formula, space group, case, theory, remark, result
unsupported (111) nanosheet comprising 2 cationic layers of m-HfO2 (P21/c), -, "equilibrium in-plane lattice, per-area values based on the as-cut area, adsorbate-free", HSE06 on r2SCAN+rVV10 geometries, "not checked against measurements; the film left that phase as it relaxed, and what it became depends on the search", slab energy in excess of the bulk crystal divided by the total area of both surfaces 0.899 J/m²; energy difference E − Em (m: bulk monoclinic P21/c phase) 682.0 meV per cation; absolute vacuum-level difference between the two surfaces 0.00 eV
originally bare rutile-type TiO2(110) slab with 1.7 O nm⁻² removed and 2 Br added in place of each, -, 1.15 nm² supercell, HSE06//r2SCAN+rVV10, "a rebuilt layer, which a real surface needn't reach; sensitive to the slab's thickness", "E_vac(modified) − E_vac(unmodified), each relative to the potential deep in the slab 0.61 eV"
amorphous SiO2 film surface with an areal OH density of 4.1/nm², -, "reaction [C2H3O2]* + Ru(EtCp)2 → EtCp* + [C2H3O2]Ru(EtCp) (Ru(EtCp)2 = bis(ethylcyclopentadienyl)ruthenium) at a full inhibitor layer of acetic acid (bound by AcOH + OH* → C2H3O2* + H2O; 3.4 per nm²), A = 1.45 nm², P = 10 Pa", transition-state theory on optB88-vdW//r2SCAN+rVV10, "not checked against measurements; from a constrained structure, not a true saddle; one patch of a glass that a learned potential made; the slab has a lower form; with estimated vibrations", "log10 of the first-order rate constant for reaction of the adsorbed species, in s⁻¹, at 250 °C -17.2"
clean (110) facet of Mo, -, "reaction MoO2(acac)2 → MoO2(acac)2* (between the inhibitors; MoO2(acac)2 = bis(acetylacetonato)dioxomolybdenum) at a full inhibitor layer of bis(dimethylamino)dimethylsilane (bound by SiMe2(NMe2)2 → SiC6H17N2* + ½ H2; 2.0 per nm²), A = 1.54 nm², P = 10 Pa", transition-state theory on r2SCAN+rVV10, "not checked against measurements; from a constrained structure, not a true saddle; the adsorbed precursor is ionized, so this holds only at about one per cell; the inhibitors move aside, over an unknown barrier; the top may be a constrained point on the way into the layer; with estimated vibrations", "base-10 logarithm of the Arrhenius A factor for reaction from the adsorbed precursor state in s⁻¹ at 250 °C 12.1; log10 of the first-order rate constant for reaction of the adsorbed species, in s⁻¹, at 250 °C 0.8"
rutile GeO2, P42/mnm, "interstitial H, charge +1, Cs symmetry, local vibrational mode: the 4th highest of 4, mostly of atoms other than the defect's H, in a phonon gap", DFT (r2SCAN), "its lab check passed, but had no case like this; may lie within the host's longitudinal optical band", harmonic vibrational wavenumber 488 cm^-1
Rb2Au3, Immm, r2SCAN-optimized geometry with lattice parameters a < b < c, HSE06 + Boltzmann transport with a constant mean free path, not checked against measurements, "transverse orbital magnetoresistance Δρ/ρ at Bλ = 100 T nm (averaged over three axes) 1.0 %; transverse orbital magnetoresistance Δρ/ρ at Bλ = 1000 T nm (averaged over three axes) 24 %; longitudinal Lorentz-force magnetoresistance Δρ/ρ0 (three-axis mean, B × mean free path = 100 T nm) 0.45 %; longitudinal Lorentz-force magnetoresistance Δρ/ρ0 (three-axis mean, B × mean free path = 1000 T nm) 9.1 %"
O vacancy in amorphous HfO2 stack with Pt(111) electrodes, -, "interface #1, 3.5 Å from the electrode's outermost atomic layer, in amorphous HfO2, CN = 3 (Hf), 9.9×10¹³/cm²", hybrid DFT (HSE06), one site in one model; includes another atom's leaving its site; run without spin; only its sign was checked against measurements, ΔSBH for electrons (positive = increase in effective work function) -0.47 eV
wurtzite ZnO with 4.17% Sr on the cation sublattice, -, "fully relaxed, single Zn46Sr2O48 SQS", hybrid DFT (HSE06), not checked against measurements, "longitudinal bulk acoustic wave velocity along the c axis, open circuit 6.28 km/s"
bilayer of a-HfO2 on top of a-In2O3, -, O atom (bonded to 3 In at 2.05 to 2.16 Å; 2.5 Å from the defect's centre; 2.7 Å into the amorphous In2O3 from the interface) at an O vacancy with added NH (charge +2; 1.3 Å into the amorphous In2O3 from the interface) in a stack, PBEsol ΔSCF on HSE06 geometries, atoms' shifts narrowly missed their lab check; one small model of the interface; includes a wider rearrangement of the stack, "O 1s core-level shift with respect to the mean binding energy in the interior of a-In2O3 without the defect 0.05 eV; initial-state component of the O 1s binding-energy shift, referenced to the average peak position inside the pristine a-In2O3 0.03 eV; O 1s final-state shift, referenced to the mean peak position in the interior of the pristine amorphous In2O3 0.02 eV"
gas-phase dissociative electron attachment e⁻ + BMeCl → BCl + CH3⁻, -, -, r2SCAN-D4//ωB97X-D3(BJ), not checked against measurements, "Eth (thermochemical, 0 K) 3.12 eV"
decomposition of surface-bound HCHO to surface-bound CH2 and oxygen adatom on Ru(0001), -, -, RPBE//rev-vdW-DF2, not checked against measurements, ΔrE for separately adsorbed species -1.02 eV
amorphous In-Ga-Zn oxide (In:Ga:Zn = 1:3:2), -, "In atom (bonded to 5 O at 2.07 to 2.19 Å), defect-free, quenched sample 1", LAK on r2SCAN geometries, "such values missed their lab check, which had only other elements; a learned potential made the glass; the sign means little, as η is near 1", nuclear quadrupole interaction constant C_Q(¹¹⁵In) 217 MHz
clean (111) facet of Cu, -, "reaction Zr(NMe2)4 → Zr(NMe2)3* + NMe2* (Zr(NMe2)4 = tetrakis(dimethylamido)zirconium) at a full inhibitor layer of acetylacetone (enol) (bound by Hacac → C5H7O2* + ½ H2; 2.7 per nm²), less one molecule per cell,, A = 1.48 nm², P = 10 Pa", transition-state theory on rev-vdW-DF2//r2SCAN+rVV10, "not checked against measurements; the inhibitors move aside, over an unknown barrier; with estimated vibrations", "log10 of the first-order rate constant for reaction of the adsorbed species, in s⁻¹, at 250 °C 8.0"
titanium diboride, P6/mmm, "W impurity, element-rich limits at μi = μi(pure element) or where a vacancy formation energy reaches zero, other compounds neglected", RPBE on r2SCAN geometries, the same calculation in r2SCAN missed its lab check; may not be converged with the cell's size; this route is in doubt, "Ti-rich equilibrium activation enthalpy of diffusion via V_Ti, with its most stable site as the zero of energy 11.81 eV; activation energy for Ti-vacancy-mediated diffusion at equilibrium under B-rich conditions, referenced to the most stable site 8.71 eV"
tellurantimony (antimony telluride), -, Sn replacing Sb (Sn_Sb), HSE06 + a hydrogenic model with r2SCAN's band mass, "an unsure finite-size correction; spin-orbit coupling matters here, and is left out; this method missed its lab check", (−/0) level relative to the valence band maximum 0.00 eV; (−/0) level's depth below the conduction band minimum 0.43 eV
wurtzite GaN with Mg on 12.5% of the cation sites and Ge on 12.5% of the cation sites, -, "stress-free, one quasi-random Ga36Mg6Ge6N48 cell, single domain", r2SCAN+rVV10, not checked against measurements, "piezoelectric stress constant e33 0.86 C/m²; piezoelectric stress constant e31 -0.44 C/m²; piezoelectric stress constant e15 -0.31 C/m²; e31,f -0.67 C/m²"
melt-quenched amorphous InGaZnO4 (quench rate 3 K/ps), -, "H atom (neighbours In at 1.89 Å (which has 5 O), In at 2.04 Å (5 O); nearest O at 2.42 and 2.49 Å) at interstitial H (charge -1; as H on metal; nearest metals In at 1.9 Å, In at 2.0 Å, Ga at 2.7 Å, Ga at 2.8 Å and Zn at 3.0 Å)", HSE06 on r2SCAN geometries, "such values missed their lab check, which had only other elements; a learned potential made the glass; usually not the lowest form at this charge", quadrupolar coupling C_Q(²H) 0.036 MHz; electric-field-gradient (EFG) asymmetry η 0.68
gas-phase dissociative ionization e⁻ + TiCl(OMe) → Ti(OMe) + Cl⁺ + 2 e⁻, -, -, PBE0-D3(BJ)//ωB97X-D3(BJ), not checked against measurements; a ground state's spin is unsure, "Eth (thermochemical, 0 K) 18.18 eV"
Si(111) with hydrogen termination, -, "reaction SiHCl3(g) + H* → SiHCl2* + HCl(g) (exchange with a surface group; the two bonds swap partners) at a surface Si atom, cell area 1.15 nm²", transition-state theory on HSE06-D3(BJ)//r2SCAN+rVV10 with a ωB97M-V cluster correction, not checked against measurements, "base-10 log of the elementary-step rate constant, in s⁻¹, from the adsorbed initial state at 800 °C 1.0"
gas-phase reaction Al(N(CH3)2)2I → Al(N(CH3)2)I + N(CH3)2, -, -, ωB97M(2)//PBE0-D3(BJ), not checked against measurements, reaction enthalpy at 298 K 378.3 kJ mol⁻¹
the reaction W((CH3)3CN)2(N(CH3)2)2* → W((CH3)3CN)2(CH3NCH2)(N(CH3)2)* + H* on W(110), -, -, RPBE//rev-vdW-DF2, this method puts whole depositions too far uphill, ΔrE for separately adsorbed species -1.03 eV
near-interface oxygen vacancy in a-HfO2/a-SiO2, -, "5.5 Å into the amorphous HfO2 from interface 1, total charge +2, reaction: H in the O vacancy + H on a nearby anion → the vacancy + H2", r2SCAN + transition-state theory with a kT/h prefactor, one path at one site in one model; the products have a lower arrangement; not checked against measurements, "log10 kr (s⁻¹, ZPE-corrected, T = 125 °C) 9.4; log10 kr (s⁻¹, ZPE-corrected, T = 400 °C) 11.1"
amorphous In-Ga-Zn oxide (In:Ga:Zn = 1:2:1), -, "O vacancy (charge +1; the missing O was bonded to 1 In, 1 Ga and 1 Zn; nearest metals Ga at 1.9 Å, In at 2.1 Å, Zn at 2.1 Å, Zn at 3.4 Å and Ga at 3.5 Å)", HSE06 on r2SCAN geometries, not checked against measurements; a learned potential made the glass; this form is never the stable one in HSE06, "In, Ga and H hyperfine-induced ESR width (SD of the full spectrum about its centre) 140.1 mT; rms width of the whole ESR spectrum from In, Ga and H hyperfine coupling with the dominant nucleus omitted 35.6 mT; normalized participation ratio of the spin density (~170-atom cell) 0.050"
amorphous In-Ga-Zn oxide (In:Ga:Zn = 3:1:1), -, "In atom (neighbours O at 2.00, 2.05, 2.08 and 2.14 Å; nearest metal Zn at 2.86 Å; 2.61 Å from the defect) at interstitial H (charge +1; as a hydroxyl; nearest metals In at 2.6 Å, In at 2.7 Å, In at 2.8 Å, Ga at 2.8 Å and In at 3.0 Å)", LAK on r2SCAN geometries, "such values missed their lab check, which had only other elements; a learned potential made the glass", nuclear quadrupole interaction constant C_Q(¹¹⁵In) -296 MHz; electric-field-gradient (EFG) asymmetry η 0.46
reaction Rh(acac)(CO)2* → Rh(acac)(CO)* + CO* on Rh(111), -, acac: acetylacetonate, optB88-vdW//rev-vdW-DF2, the same calculation in rev-vdW-DF2 missed its lab check, energy barrier for the surface reaction from the adsorbed initial state 0.25 eV; transition-state energy relative to the gas-phase reactant -3.02 eV
amorphous Al2O3 film surface with an areal OH density of 7.2/nm², -, "bis(ethylbenzene)molybdenum adsorbed on a full inhibitor layer of bis(dimethylamino)dimethylsilane (bound by SiMe2(NMe2)2 + H* → SiC4H12N* + C2H7N; 1.8 per nm²), less one molecule per cell,, A = 1.11 nm², P = 10 Pa", transition-state theory on HSE06-D3(BJ)//r2SCAN+rVV10, not checked against measurements; crowded by its periodic images; one patch of a glass that a learned potential made; the slab has a lower form; with estimated vibrations, "common logarithm of the fraction of sites occupied by the intact molecule at equilibrium at 250 °C, disregarding reactions -1.6"
IrAl, Pm-3m, "free-standing 0.42 nm thick (110) film, 2 atomic layers, 300 K, current along [001]", PBEsol + non-self-consistent spin-orbit coupling on rescaled r2SCAN geometries, not checked against measurements, width-normalised Sharvin conductance GSh/W 5.74 G₀/nm; ballistic conductance per unit cross-sectional area 1.05 ×10¹⁵ S/m²; Sharvin conductance per unit area relative to the bulk value 3.23; conductivity relative to bulk at the same constant relaxation time 1.84
Ir self-diffusion along the Σ9 (114)[1-10] symmetric tilt grain boundary in fcc Ir, -, -, DFT (PBEsol), the same calculation in r2SCAN missed its lab check, "Q = E_f + Em along [1-10] (E_f = 0 if no defect must form) 2.45 eV; Q = E_f + Em along [22-1] (E_f = 0 if no defect must form) 3.32 eV; activation energy difference relative to bulk diffusion, along the easiest direction -2.25 eV"
carbon, Fd-3m, "B at an interstitial site (B_i), net charge -1 e", DFT (PBEsol), "from a small supercell, whose images affect the defect strongly", separation between the boron atom and each of its 2 nearest carbon atoms 1.58 Å; spring constant along the B–C axis for each of the 2 nearest C atoms 16.3 eV/Å²; B–C distance (3rd nearest C atom) 1.58 Å; B–C stretching force constant for the 3rd nearest C atom 14.7 eV/Å²; B–C distance (4th nearest C atom) 1.61 Å; k_stretch(B–C) for the 4th nearest C 12.3 eV/Å²
isolated system of one neutral gallium atom and one neutral silver atom, -, "lowest electronic state found, positive when Ag carries the partial positive charge", scalar-relativistic r2SCAN, -, dipole at 0.3 Å internuclear separation -2.08 D; dipole at 0.35 Å internuclear separation -0.41 D; dipole at 0.4 Å internuclear separation 0.88 D; dipole at 0.45 Å internuclear separation 2.86 D; dipole at 0.5 Å internuclear separation -1.79 D; dipole at 0.6 Å internuclear separation -1.95 D
fourth transition state in the aqueous cleavage of the Ge-O bond of GeF3-OGe(OH)3 (a cluster model of GeO2) by HF, -, "3 further explicit waters, etchant at 1 mol/L, associative path; at this point: H transfer", ωB97M-V/SMD//B3LYP-D4, -, Wiberg bond index of the Ge–O bond to the leaving group 0.36; central Ge atomic charge (IAO) 1.87 e; charge of the departing O atom in the intrinsic atomic orbital basis -0.77 e
H2O + Ti(OH)2(OOH)(NHTi(OH)3) → Ti(OH)3(OOH) + Ti(OH)3(NH2) (in water), -, "non-ionized species at 1 mol·L⁻¹ in pure water, solvent not modeled explicitly", LC-ωPBE-D3(BJ)/SMD//B3LYP-D4, checked against only a few measurements, free energy of reaction ΔGr (T = 25 °C) -44.3 kJ mol⁻¹